DFT results

FeCoAl2 in Pmma, orthorhombic, Sn substituting for Al (next to 2 Co and 6 Fe), 1-in-16 replacement by LDA -> density of states within about 0.4 eV of the Fermi level 0.799 states/eV per atom, spin polarisation near the Fermi level -26.19 %
Cd2SSe in P-1, neutral Se vacancy (site 2 of 2), 36-atom cell, from the pure elements by SG4 (remark: doubtful: it includes the strain energy of another functional's geometry) -> formation energy 1.55 eV